Calculated properties

tetragonal (P42/nmc) Hf0.5Zr0.5O2 with Sc on 6.25% of the cation sites and compensating vacancies on 1.56% of the O sites, clamped to the polar phase's (001) plane at -1% biaxial strain, in its own lowest orientation, one quasi-random Hf15Zr15Sc2O63 cell by DFT (LDA) (remark: not checked against measurements) → orientationally averaged ε∞ 5.36
polar orthorhombic (Pca21) ZrO2 with Ga on 6.25% of the cation sites, Sc on 6.25% of the cation sites and compensating vacancies on 3.12% of the O sites, stress-free, one quasi-random Zr28Ga2Sc2O62 cell by r2SCAN+rVV10 (remark: not checked against measurements; the polar phase is strongly distorted) → orientationally averaged ε∞ 4.91
O-deficient, Lu-doped monoclinic Hf0.5Zr0.5O2 (P21/c), 12.5% of cation sites holding Lu and 3.12% of O sites empty for charge neutrality, stress-free, one quasi-random Hf14Zr14Lu4O62 cell by hybrid DFT (HSE06) (remark: not checked against measurements) → orientationally averaged ε∞ 4.24
tetragonal polymorph of Hf0.5Zr0.5O2 (P42/nmc), clamped to the polar phase's (011) plane at -3% biaxial strain, in its own lowest orientation, one quasi-random Hf16Zr16O64 cell by r2SCAN+rVV10 (remark: not checked against measurements; the tetragonal cell is distorted, and is tetragonal only on average) → orientationally averaged ε∞ 4.68
HfO2:Yb (Pca2₁, 6.25% cation-site substitution, 1.56% of O sites vacant for charge balance), stress-free, one quasi-random Hf30Yb2O63 cell by DFT (r2SCAN) (remark: not checked against measurements) → orientationally averaged ε∞ 4.64
monoclinic (P21/c) ZrO2 with La on 12.5% of the cation sites, Ce on 6.25% of the cation sites and compensating vacancies on 3.12% of the O sites, stress-free, one quasi-random Zr26La4Ce2O62 cell by hybrid DFT (HSE06) (remark: not checked against measurements) → orientationally averaged ε∞ 4.47
Co-doped tetragonal (P42/nmc) HfO2 with Co on 9.38% of cation sites and compensating vacancies on 4.69% of O sites, stress-free, one quasi-random Hf29Co3O61 cell by hybrid DFT (HSE06) (remark: not checked against measurements; the tetragonal cell is distorted, and is tetragonal only on average) → orientationally averaged ε∞ 4.36
Pca2₁ ZrO2 with Lu on 6.25% and Nb on 6.25% of the cation sites, stress-free, one quasi-random Zr28Lu2Nb2O64 cell by DFT (r2SCAN) (remark: not checked against measurements) → orientationally averaged ε∞ 5.08
HfO2 (monoclinic, P21/c) with an overall Sr cation-site occupancy of 6.25%, a compensating O-site vacancy fraction of 3.12% and dopants filling in sequence consecutive cation planes parallel to the polar phase's ac plane, stress-free, Hf30Sr2O62 cell by r2SCAN+rVV10 (remark: not checked against measurements) → orientationally averaged ε∞ 4.47
tetragonal (P42/nmc) HfO2 with Si on 12.5% of the cation sites, with the dopants filling adjacent cation planes in turn, normal to the polar phase's a axis, stress-free, Hf28Si4O64 cell by r2SCAN+rVV10 (remark: not checked against measurements; the tetragonal cell is distorted, and is tetragonal only on average) → orientationally averaged ε∞ 4.55
Gd-doped tetragonal (P42/nmc) ZrO2 with Gd on 6.25% of cation sites and compensating vacancies on 1.56% of O sites, stress-free, one quasi-random Zr30Gd2O63 cell by DFT (LDA) (remark: not checked against measurements) → orientationally averaged ε∞ 5.53
tetragonal (P42/nmc) HfO2 with Al on 6.25% of the cation sites and compensating vacancies on 1.56% of the O sites, clamped to the polar phase's (001) plane at +1% biaxial strain, in its own lowest orientation, one quasi-random Hf30Al2O63 cell by DFT (r2SCAN) (remark: not checked against measurements; the tetragonal cell is distorted, and is tetragonal only on average) → orientationally averaged ε∞ 4.57
Hf0.75Zr0.25O2:Ba (Pca2₁, 3.12% cation-site substitution, 1.56% of O sites vacant for charge balance), stress-free, one quasi-random Hf23Zr8BaO63 cell by DFT (LDA) (remark: not checked against measurements) → orientationally averaged ε∞ 5.23
tetragonal (P42/nmc) ZrO2 with Al on 12.5% of the cation sites and compensating vacancies on 3.12% of the O sites, with the dopants filling adjacent cation planes in turn, normal to the polar phase's b axis, stress-free, Zr28Al4O62 cell by hybrid DFT (HSE06) (remark: not checked against measurements) → orientationally averaged ε∞ 4.52
polar orthorhombic (Pca21) Hf0.5Zr0.5O2 with Gd on 6.25% of the cation sites and compensating vacancies on 1.56% of the O sites, stress-free, one quasi-random Hf15Zr15Gd2O63 cell by DFT (LDA) (remark: not checked against measurements) → orientationally averaged ε∞ 5.26
polar orthorhombic (Pca2_1) HfO2, Zr on 75% of cation sites, dopants filling adjacent cation planes in turn, planes normal to the polar phase's c axis, stress-free, Zr24Hf8O64 cell by DFT-PBEsol (remark: not checked against measurements) → orientationally averaged ε∞ 5.43